rhombohedral MgCuSSe [R3m, No. 160]; SevenNet-0 (machine-learned potential); minimum optical phonon frequency ω_min at the Γ point (imaginary modes negative) 31.41 cm-1
BaZn2Si [P63/mmc]; GGA-PBEsol; minimum optical phonon frequency ω_min at the Γ point (imaginary modes negative) 60.52 cm-1
orthorhombic IrCo2GeSi2 [Amm2, No. 38]; PET-OMat-S (machine-learned potential); minimum optical phonon frequency ω_min at the Γ point (imaginary modes negative) -46.37 cm-1
orthorhombic ordered AlP0.25As0.75 [Amm2, No. 38]; PET-OMAD-S+D3(BJ) (machine-learned potential); minimum optical phonon frequency ω_min at the Γ point (imaginary modes negative) 62.71 cm-1
orthorhombic ordered In0.75Ga0.25P [Amm2, No. 38]; PET-OMat-S (machine-learned potential); minimum optical phonon frequency ω_min at the Γ point (imaginary modes negative) 50.27 cm-1
orthorhombic Ni2Cu3 [Immm, No. 71]; EAM (force field); minimum optical phonon frequency ω_min at the Γ point (imaginary modes negative) 101.1 cm-1
orthorhombic W2Nb3Ni [Pmmm, No. 47]; PET-OMat-S (machine-learned potential); minimum optical phonon frequency ω_min at the Γ point (imaginary modes negative) -46.96 cm-1
tetragonal MnNiN2 [I-42d, No. 122]; PET-OMat-S (machine-learned potential); minimum optical phonon frequency ω_min at the Γ point (imaginary modes negative) 79.21 cm-1
monoclinic Nb2Pd7 [C2/m, No. 12]; PET-OMat-S (machine-learned potential); minimum optical phonon frequency ω_min at the Γ point (imaginary modes negative) -108.9 cm-1
tetragonal SrMgAl3 [I-4m2, No. 119]; GGA-PBEsol; minimum optical phonon frequency ω_min at the Γ point (imaginary modes negative) 115.7 cm-1
CsBe2I5 [C2]; GGA-PBEsol; minimum optical phonon frequency ω_min at the Γ point (imaginary modes negative) 29.14 cm-1; direction-averaged optical dielectric constant 3.881; n∞ (orientational average) 1.970
ZrNb6C2N5 [Imm2]; SevenNet-0 (machine-learned potential); minimum optical phonon frequency ω_min at the Γ point (imaginary modes negative) -165.1 cm-1
hexagonal TiFeGe [P63/mmc, No. 194]; MACE-MPA-0 (machine-learned potential); minimum optical phonon frequency ω_min at the Γ point (imaginary modes negative) -91.35 cm-1
orthorhombic ordered PtSi0.5Sn0.5 [Fdd2, No. 43]; GGA-PBEsol; minimum optical phonon frequency ω_min at the Γ point (imaginary modes negative) 19.10 cm-1
Mg3Cu4In [I4/mmm]; GGA-PBEsol; minimum optical phonon frequency ω_min at the Γ point (imaginary modes negative) 63.99 cm-1
monoclinic C12H8AgN5O3 [C2, No. 5], external pressure of 4 GPa; r2SCAN+D3(BJ); minimum optical phonon frequency ω_min at the Γ point (imaginary modes negative) 21.32 cm-1
trigonal CsLiGeF6 [P312, No. 149]; PBEsol+D3; minimum optical phonon frequency ω_min at the Γ point (imaginary modes negative) 48.57 cm-1
La2Rh3Cd [R-3m]; PET-MAD-S 1.6 (machine-learned potential); minimum optical phonon frequency ω_min at the Γ point (imaginary modes negative) 41.29 cm-1
tetragonal K2TeCl4I2 [I4/m, No. 87]; PET-OMat-S (machine-learned potential); minimum optical phonon frequency ω_min at the Γ point (imaginary modes negative) 12.91 cm-1
cubic PbCuTiH6 [F-43m, No. 216]; PET-OMat-S (machine-learned potential); minimum optical phonon frequency ω_min at the Γ point (imaginary modes negative) 90.86 cm-1
USn [R-3m], +2.4% uniaxial strain along [0001], other dimensions held; GGA-PBEsol; minimum optical phonon frequency ω_min at the Γ point (imaginary modes negative) 54.81 cm-1
Fe4CuPd2Ni [P4/mmm]; MACE-MPA-0 (machine-learned potential); minimum optical phonon frequency ω_min at the Γ point (imaginary modes negative) 105.1 cm-1
hexagonal SrV2Al9 [P6/mmm, No. 191]; PET-OMat-S (machine-learned potential); minimum optical phonon frequency ω_min at the Γ point (imaginary modes negative) 36.34 cm-1
triclinic C4H5N3Se [P-1, No. 2]; rVV10; minimum optical phonon frequency ω_min at the Γ point (imaginary modes negative) 28.95 cm-1
C23H11F5O2S2 [P-1], at 1 GPa; PET-OMat-S+D3(BJ) (machine-learned potential); minimum optical phonon frequency ω_min at the Γ point (imaginary modes negative) 40.15 cm-1
orthorhombic Nb6Mo5Pt [Immm, No. 71]; PET-OMat-S (machine-learned potential); minimum optical phonon frequency ω_min at the Γ point (imaginary modes negative) 105.9 cm-1
In4GaN5 [I-4]; SevenNet-l3i5+D3(BJ) (machine-learned potential); minimum optical phonon frequency ω_min at the Γ point (imaginary modes negative) 115.8 cm-1
monoclinic Zr2Ti2C3 [C2/m, No. 12]; PET-OMAD-S (machine-learned potential); minimum optical phonon frequency ω_min at the Γ point (imaginary modes negative) 190.7 cm-1
monoclinic PbCd2SeTe2 [Cm, No. 8]; PET-OMAD-S (machine-learned potential); minimum optical phonon frequency ω_min at the Γ point (imaginary modes negative) 25.74 cm-1
rhombohedral SnZn4Te5 [R-3m, No. 166]; PET-OMAD-S (machine-learned potential); minimum optical phonon frequency ω_min at the Γ point (imaginary modes negative) 18.28 cm-1
tetragonal Ti6MoFe [I4/mmm, No. 139]; PET-OMat-S (machine-learned potential); minimum optical phonon frequency ω_min at the Γ point (imaginary modes negative) 123.3 cm-1
trigonal HfMo3W2N6 [P3m1, No. 156]; MACE-MPA-0 (machine-learned potential); minimum optical phonon frequency ω_min at the Γ point (imaginary modes negative) 61.35 cm-1